Computed values

formula  space group  system  functional  result
K4NaCo12Te12  Cmmm  -  DFT-r2SCAN  density 5.37 g/cc; E_coh 3.36 eV per atom; density of states at the Fermi energy 0.28 per eV per atom
Lu2HfN3  P-3m1  spin-orbit: if heavy  the bands' velocities (r²SCAN, with PBEsol's spin-orbit correction)  plasma energy ħω_p calculated with r2SCAN, including any SOC shift 5.20 eV
SnBi3  Im-3m  -  r²SCAN+rVV10  formation enthalpy 0.07 eV per atom
CaAu  Cmcm  -  DFT-r2SCAN  net spin moment 0.00 Bohr magnetons per atom